First-principles data

HSE06 gives a beryllium dopant on a gallium site complexed with a calcium dopant on a gallium site (Be_Ga–Ca_Ga) in β-Ga₂O₃ (charge -1, spin 1/2, on the Ga site with 4 O at a mean 1.84 Å and the Ga site with 6 O at a mean 2.00 Å, about C1 symmetry, nucleus: Ca with 6 O at 2.15 to 2.35 Å, part of the defect, 2.33 Å from the atom with the most spin) a quadrupole coupling eQVzz/h of ⁴³Ca of -3.97 MHz, a field-gradient asymmetry η of 0.31, a net spin on the atom (in its Voronoi cell) of -0.001 electrons, a net s spin on the atom (in its PAW sphere) of -0.001 electrons and a net d spin on the atom (in its PAW sphere) of -0.001 electrons. PBEsol on HSE06 geometries gives Ca on Al's site next to Mg on Al's site in wurtzite AlN in P63mc (charge +1, spin 3/2, about Cs symmetry, nucleus: Ca with 5 N at 2.20 to 2.75 Å, part of the defect, 2.2 Å from the atom with the most spin) (remark: a state with opposed spins is lower; the ground state is unsure) a quadrupole coupling eQVzz/h of ⁴³Ca of 2.61 MHz and a net spin on the atom (in its Voronoi cell) of 0.109 electrons.